| Crystal | Symmetry | Case | Theory | Result |
|---|---|---|---|---|
| CsGaTe2 | C2/c | - | PBE | volume per atom 43.8 A^3/atom |
| CuTeTl | P4/nmm | - | r2SCAN+rVV10 | formation enthalpy -0.15 eV/atom |
| KMn3NiO8 | R-3m | double counting: following, kelvin: 600 | PBEsol+DMFT at 600 K, paramagnetic | paramagnetic DFT+DMFT gap 0.0 eV; largest long-lived local moment along one axis in paramagnetic DMFT 2.9 μB; maximum DMFT instantaneous local moment √⟨m_z²⟩ 3.12 μB |
| C2NiV2 | I4/mmm | - | r2SCAN | bulk modulus 258 GPa |
| P4RuSi4 | P1 | - | HSE06 | calculated lowest direct bandgap 1.44 eV |
| Co4Ga3Mn | Im-3m | - | PBE | volume per atom 11.8 A^3/atom |
| Al2CoNi | Fm-3m | - | r2SCAN | D_calc 6.09 g/cc; signed distance to the hull of all other phases (positive above) -6 meV/atom; cohesion energy 4.75 eV/atom; D(E_F) 0.21 per eV per atom |
| NaCrH4 | C2/c | - | r2SCAN | magnetization M 0.00 μ_B/atom |
| FeCoP | P-62m | - | PBE | magnetization M 0.70 μ_B/atom |
| CmB6 | Pm-3m | - | PBE | formation enthalpy -0.42 eV/atom |
| Cs2LiO4V | F-43m | - | HSE06 | calculated lowest direct bandgap 5.45 eV |
| lithium monoboride (LiB) | P63/mmc | - | PBE | elastic shear modulus 42 GPa; elastic modulus (E) 105 GPa |
| alpha-chromium oxyhydroxide | R3m | - | r2SCAN+U | calculated lowest direct bandgap 3.37 eV |
| BO4RbSi | F-43m | - | PBE | formation enthalpy -2.44 eV/atom |
| Ga4LuYb | P-3m1 | - | r2SCAN | volume per atom 19.4 A^3/atom |
| VMo4SiB2 | I4/mcm | - | r2SCAN | volume per atom 12.2 A^3/atom |